Computed values

DFT (PBEsol) gives hexagonal WAu3 (P63/mmc, hexagonal) an E_f of 0.48 eV per atom.
DFT-LDA gives orthorhombic ordered Ta0.5Nb0.5BiO5 (Amm2, orthorhombic) an E_f of -1.87 eV per atom.
r²SCAN+D3(BJ) predicts that trigonal CsZnBiBr6 (P312, trigonal) has an E_f of -1.33 eV per atom.
r2SCAN meta-GGA gives monoclinic Sc2TiSnO7 (Cm, monoclinic) an E_f of -3.09 eV per atom.
DFT (PBEsol) gives rhombohedral ordered Hg0.5Zn0.5S0.5Se0.5 (R3m, rhombohedral) an E_f of -0.42 eV per atom.
DFT (PBEsol) gives Li3Lu2ScS6 (P-31m) an E_f of -1.83 eV per atom.
DFT-LDA gives tetragonal Cs2MoOF5 (I4mm, tetragonal) (remark: doubtful: it includes the strain energy of another functional's geometry) an E_f of -2.80 eV per atom.
MACE-MPA-0 (machine-learned potential) predicts that monoclinic ordered Mg0.75Zn0.25O (Pm, monoclinic) has an E_f of -2.47 eV per atom.
DFT (PBEsol) predicts that hexagonal Si3P4 (P63/m, hexagonal) has an E_f of 0.08 eV per atom.
HSE06 hybrid DFT predicts that hexagonal BaAu (P63/mmc, hexagonal) has an E_f of -0.60 eV per atom.
DFT (PBEsol) predicts that monoclinic ordered Ba1.5Sr0.5Ag2S3 (Cm, monoclinic) has an E_f of -1.27 eV per atom.
DFT (PBEsol) predicts that orthorhombic CuPSe (Pmn21, orthorhombic) has an E_f of -0.04 eV per atom.
r2SCAN meta-GGA gives hexagonal Ba3B2Ti3O12 (P-62m, hexagonal) an E_f of -3.22 eV per atom.
MACE-MPA-0 (machine-learned potential) gives tetragonal Ti5Mo4Al (P4/mmm, tetragonal) an E_f of -0.16 eV per atom.
r²SCAN+D3(BJ) predicts that GaB3N2As2 (Imm2) has an E_f of 0.09 eV per atom.
HSE06 hybrid DFT gives In4Bi3P (P-43m) (remark: doubtful: it includes the strain energy of another functional's geometry) an E_f of -0.08 eV per atom.